Computed values

scandium (R-3m), +2% biaxial strain in the (0001) plane / DFT-PBEsol / N(E) within ~0.2 eV of E_F: 1.867 states/eV per atom / mean Fermi velocity ⟨v_F⟩: 2.153 10⁵ m/s / energy relative to the unstrained structure: 6.730 meV atom⁻¹ / average in-plane stress (tensile positive): 2.209 GPa
ScGe2SbTe5 (P3m1), -1.2% biaxial strain in the (0001) plane / rev-vdW-DF2 / lattice parameter along the a axis: 4.164 Å / lattice parameter c: 17.23 Å / density ρ: 6.099 g/cm^3 / average nearest-neighbor distance: 2.919 Å / shortest center-to-vertex distance in the Ge coordination polyhedron: 2.893 Å / maximum distance from Ge to its first-shell neighbors: 3.082 Å